crystal  space group  case  method  remark  result
Ti4CO  #109  -  DFT-r2SCAN  -  net moment 0.0 μB/atom
Al4ScLa  #166  -  r²SCAN+rVV10  -  net moment 0.0 μB/atom
TiCdCu2SeS3  #8  -  DFT-r2SCAN  -  bulk modulus 75 GPa
Ba2Ca(BO3)2  C2/m  -  DFT-HSE06  -  calculated band gap 5.9 eV
Cu2HgSiTe3S  Cm  interstitial Ni  the study of a defect (r²SCAN+rVV10, against HSE06's band edges)  -  defect's formation energy in mid-gap, under the growth that favours it 1.77 eV; interstitial's formation energy in mid-gap, from its element 1.06 eV
InAuSm  #189  -  DFT-r2SCAN  4f moments left out  net moment 0.0 μB/atom
SrLu2O4  Cmcm  -  DFT-HSE06  -  calculated least direct gap 4.81 eV; calculated band gap with spin-orbit coupling 4.68 eV
GaAg7  #123  -  DFT-r2SCAN  -  density 10.01 g/cm³; energy above competing phases 14 meV/atom; cohesive energy 2.86 eV/atom; states at Fermi level 0.27 per eV per atom